According to r2SCAN+SOC, the neutral point defect V$_\text{Te}$ (6-fold site) in a sheet of ScTe$_{3}$ (calculated in a cell of 32 atoms) (remark: doubtful) has a WF of 4.9 eV.
According to DFT (LDA), the CaLi$_{2}$I$_{4}$(110) surface (space group C2/m) (13.0 Å thick film) (remark: doubtful: it includes the strain energy of another functional's geometry) has an E$_{surf}$ of 0.2 J/m^2.
At the SG4 level, the Zn$_{6}$Cu$_{5}$Pt(001) surface (space group Immm) (17.2 Å thick film) shows a density of states N(E) averaged over approximately E$_{F}$ ± 0.2 eV of 0.337 states/eV per atom.
At the EV93 level, a slab model of the (010) surface of Ir$_{2}$CaB$_{2}$ (thickness ≈ 9 Å, Mg substituted for the outermost Ca) shows a density of states N(E) averaged over approximately E$_{F}$ ± 0.2 eV of 0.360 states/eV per atom.
According to r2SCAN+D3(BJ)-ATM, the Be$_{2}$MgN$_{2}$(10$\bar{1}$1) surface (space group P$\bar{3}$m1) (6.8 Å thick film) has an E$_{surf}$ of 1.4 J/m^2.
At the DFT-r2SCAN level, the NiFeCaSi$_{2}$(100) surface (space group I$\bar{4}$m2) (9.7 Å thick film) (remark: doubtful) shows an E$_{surf}$ of 1.5 J/m^2.
According to DFT-r2SCAN, the neutral point defect Mn$_\text{Pd}$ (site 5 of 5) in Pd$_{12}$Mn$_{3}$Sb (space group P4/mmm) (32-site supercell, all Δμ = 0 relative to the elemental phases) has a formation energy of -0.3 eV.
According to DFT-r2SCAN, the Al$_{2}$La$_{8}$Ge(001) surface (space group C2/m) (6.7 Å thick film) has a density of states N(E) averaged over approximately E$_{F}$ ± 0.2 eV of 1.085 states/eV per atom.